DFT results

Task: estimate the r2SCAN result for Hg2P2Se6 (#15).
Answer: magnetic moment 0.00 μB/atom

Task: estimate the r2SCAN result for CuFe3O6 (#146).
Answer: magnetic moment 0.30 μB/atom

Task: estimate the r2SCAN result for CsK2As7 (R3).
Answer: magnetic moment 0.00 μB/atom

Q: What does HSE06 give for AgScSe2 (#164)?
A: The magnetic moment is 0.00 μB/atom.

Q: What does r2SCAN give for AuPb2 (#62)?
A: The magnetic moment is 0.00 μB/atom.

Q: What does r2SCAN+U+rVV10 give for K2Mn5Cl12 (P-1)?
A: The magnetic moment is 0.00 μB/atom.

Task: estimate the r2SCAN result for Sr2CoO3F (P4/nmm).
Answer: magnetic moment 0.00 μB/atom

Task: estimate the r2SCAN+rVV10 result for LaCuAcO4 (#107).
Answer: magnetic moment 0.00 μB/atom

Task: estimate the r2SCANh result for KLiS (#129).
Answer: magnetic moment 0.00 μB/atom

Task: estimate the r2SCAN result for zinc-blende magnesium selenide.
Answer: magnetic moment 0.00 μB/atom

Task: estimate the r2SCAN result for Th2Co15Cu2 (R-3m).
Answer: magnetic moment 1.26 μB/atom

Task: estimate the r2SCAN result for MgMnO2(OH)2 (#43).
Answer: magnetic moment 0.00 μB/atom

Task: estimate the r2SCAN result for Y2TcO5 (#12).
Answer: magnetic moment 0.00 μB/atom

Task: estimate the r2SCAN+U result for FeIn2F4 (#139).
Answer: magnetic moment 0.00 μB/atom

Task: estimate the r2SCAN result for Zr5Ge3B (#193).
Answer: magnetic moment 0.00 μB/atom

Q: What does r2SCAN give for Ni6BAs2 (#189)?
A: The magnetic moment is 0.00 μB/atom.

Task: estimate the r2SCAN result for Pt3Pb2S2 (#166).
Answer: magnetic moment 0.00 μB/atom

Q: What does PBEsol give for LuPtSn (#216)?
A: The magnetic moment is 0.00 μB/atom.

Q: What does r2SCAN+U give for NiVO3 (#63)?
A: The magnetic moment is 0.00 μB/atom.

Q: What does r2SCAN give for BaYCuS3 (#63)?
A: The magnetic moment is 0.00 μB/atom.

Task: estimate the PBE result for SrP (#189).
Answer: magnetic moment 0.00 μB/atom

Task: estimate the r2SCAN result for CsKFe2O4 (#17).
Answer: magnetic moment 0.00 μB/atom

Task: estimate the r2SCAN+rVV10 result for Hf9Ge5Te7 (#156).
Answer: magnetic moment 0.00 μB/atom

Task: estimate the r2SCAN+U result for lithium orthovanadate (#215).
Answer: magnetic moment 0.00 μB/atom